DFT results

optB88-vdW run on trigonal PtPbAsO₆ (space group P312) finished: formation energy per atom = -1.2 eV atom⁻¹
GGA-PBEsol run on monoclinic Sc₂TlO₄F (space group C2/m) finished: vt (polycrystal) = 2.564 km/s, θD from elastic constants = 382.9 K
PET-MAD-S 1.6 (machine-learned potential) run on tetragonal RuPdGa₂ (space group P4/mmm) finished: G_Hill = 85.32 GPa, Young's modulus (Voigt–Reuss–Hill average) = 221.9 GPa, C11 = 306.4 GPa, C12 = 123.9 GPa, C13 = 132.4 GPa, C33 = 278.9 GPa
r2SCAN meta-GGA run on cubic YAu₂In (space group Fm3̄m), fixed ZrAu₂In cell finished: room-temperature resistivity = 17 μΩ·cm
WC run on rhombohedral Ta₂CoAl₃ (space group R3̄m), +1% uniaxial strain parallel to [112̄0] finished: atomic volume = 15 A^3/atom
HSE06 hybrid DFT run on monoclinic ordered Zn₀.₅Cd₀.₅AlAsO (space group P2₁) finished: calculated density = 4.862 g/cm³, average distance from each atom to its closest neighbor = 2.036 Å, lattice parameter along the a axis = 6.463 Å, unit-cell edge length b = 6.161 Å, lattice parameter c = 7.107 Å, β angle of the conventional unit cell = 93.43 deg
r2SCAN meta-GGA run on trigonal Sn₅MgS₄Te₂ (space group P3m1), fixed Cd₅MgS₄Te₂ cell finished: calculated electronic band gap = 0.0 eV
SOGGA run on tetragonal LaRh₂In₂B (space group P4/mmm) finished: atomic volume = 18 A^3/atom